r²SCAN predicts that carbon at the oxygen position neighboring silicon at the zirconium position in monoclinic ZrO2 [P2_1/c] (in its lowest form at each charge) (remark: the supercell may bias an open shell's anisotropy; not checked against measurements) has a lowest principal value of the elastic dipole (positive if it expands the crystal) (charge +3, Fermi level at the valence band top) of -4.2 eV, a middle principal value of the elastic dipole (positive if it expands the crystal) (charge +3, Fermi level at the valence band top) of -0.3 eV and a highest principal value of the elastic dipole (positive if it expands the crystal) (charge +3, Fermi level at the valence band top) of 6.6 eV. HSE06 gives yttrium at the hafnium position neighboring yttrium at the hafnium position in hafnon (HfSiO4) (in its lowest form at each charge) (remark: the supercell may bias an open shell's anisotropy; not checked against measurements) a lowest principal value of the elastic dipole (positive if it expands the crystal) (charge 0) of 22.6 eV, a middle principal value of the elastic dipole (positive if it expands the crystal) (charge 0) of 26.3 eV and a highest principal value of the elastic dipole (positive if it expands the crystal) (charge 0) of 31.8 eV. DD-r2SCAN gives aluminum at the silicon position neighboring a carbon-on-silicon antisite defect in 4H-SiC (in its lowest form at each charge) (remark: not checked against measurements) a lowest principal value of the elastic dipole (positive if it expands the crystal) (charge -1, Fermi level at the valence band top) of -11.1 eV, a middle principal value of the elastic dipole (positive if it expands the crystal) (charge -1, Fermi level at the valence band top) of -8.9 eV and a highest principal value of the elastic dipole (positive if it expands the crystal) (charge -1, Fermi level at the valence band top) of -6.7 eV. DD-r2SCAN predicts that nitrogen at the oxygen position neighboring zinc at the tin position in cassiterite (SnO2) (in its lowest form at each charge) (remark: the supercell may bias an open shell's anisotropy; not checked against measurements) has a lowest principal value of the elastic dipole (positive if it expands the crystal) (charge 0) of -0.6 eV, a middle principal value of the elastic dipole (positive if it expands the crystal) (charge 0) of 5.7 eV and a highest principal value of the elastic dipole (positive if it expands the crystal) (charge 0) of 11.9 eV. HSE06 gives Hf on Al's site next to a vacancy of O in theta-Al2O3 [C2/m] (in its lowest form at each charge) (remark: not checked against measurements) a lowest principal value of the elastic dipole (positive if it expands the crystal) (charge +1, Fermi level at the valence band top) of 7.8 eV, a middle principal value of the elastic dipole (positive if it expands the crystal) (charge +1, Fermi level at the valence band top) of 9.9 eV and a highest principal value of the elastic dipole (positive if it expands the crystal) (charge +1, Fermi level at the valence band top) of 10.6 eV. HSE06 gives indium on a lattice site neighboring zinc on a lattice site in diamond cubic Si [Fd-3m] (in its lowest form at each charge) a lowest principal value of the elastic dipole (positive if it expands the crystal) (charge 0) of 0.2 eV, a middle principal value of the elastic dipole (positive if it expands the crystal) (charge 0) of 9.9 eV and a highest principal value of the elastic dipole (positive if it expands the crystal) (charge 0) of 16.3 eV. GGA-PBEsol predicts that Sc on Ga's site next to a vacancy of Ga in zinc-blende GaAs [F-43m] (in the lowest form on its migration path) (remark: a rival form or path lies close; the same calculation in r2SCAN missed its lab check) has a lowest principal value of the elastic dipole (positive if it expands the crystal) (charge -3, Fermi level at the valence band top) of -5.0 eV, a middle principal value of the elastic dipole (positive if it expands the crystal) (charge -3, Fermi level at the valence band top) of -3.8 eV and a highest principal value of the elastic dipole (positive if it expands the crystal) (charge -3, Fermi level at the valence band top) of -3.4 eV. HSEsol gives scandium at the magnesium position neighboring a missing magnesium atom in magnesium oxide (MgO) [Fm-3m] (in its lowest form at each charge) (remark: not checked against measurements) a lowest principal value of the elastic dipole (positive if it expands the crystal) (charge -1, Fermi level at the valence band top) of 4.8 eV, a middle principal value of the elastic dipole (positive if it expands the crystal) (charge -1, Fermi level at the valence band top) of 5.8 eV and a highest principal value of the elastic dipole (positive if it expands the crystal) (charge -1, Fermi level at the valence band top) of 6.3 eV. r²SCAN predicts that Fe on Ga's site next to Si on Ga's site in wurtzite GaN [P63mc] (in its lowest form at each charge) (remark: not checked against measurements) has a lowest principal value of the elastic dipole (positive if it expands the crystal) (charge 0) of -4.9 eV, a middle principal value of the elastic dipole (positive if it expands the crystal) (charge 0) of -3.6 eV and a highest principal value of the elastic dipole (positive if it expands the crystal) (charge 0) of -1.7 eV. r²SCAN gives interstitial Sn in rutile GeO2 [P42/mnm] (in the lowest form on its migration path) (remark: not checked against measurements) a lowest principal value of the elastic dipole (positive if it expands the crystal) (charge +4, Fermi level at the valence band top) of 36.7 eV, a middle principal value of the elastic dipole (positive if it expands the crystal) (charge +4, Fermi level at the valence band top) of 37.6 eV and a highest principal value of the elastic dipole (positive if it expands the crystal) (charge +4, Fermi level at the valence band top) of 60.7 eV. HSE06 predicts that Ga on Zn's site next to a vacancy of Zn in wurtzite ZnO [P63mc] (in its lowest form at each charge) (remark: not checked against measurements) has a lowest principal value of the elastic dipole (positive if it expands the crystal) (charge -1, Fermi level at the valence band top) of -0.1 eV, a middle principal value of the elastic dipole (positive if it expands the crystal) (charge -1, Fermi level at the valence band top) of 0.7 eV and a highest principal value of the elastic dipole (positive if it expands the crystal) (charge -1, Fermi level at the valence band top) of 0.9 eV. HSE06 predicts that As on Ge's site next to Bi on Ge's site in diamond-cubic Ge [Fd-3m] (in its lowest form at each charge) has a lowest principal value of the elastic dipole (positive if it expands the crystal) (charge 0) of 5.8 eV, a middle principal value of the elastic dipole (positive if it expands the crystal) (charge 0) of 5.8 eV and a highest principal value of the elastic dipole (positive if it expands the crystal) (charge 0) of 10.3 eV.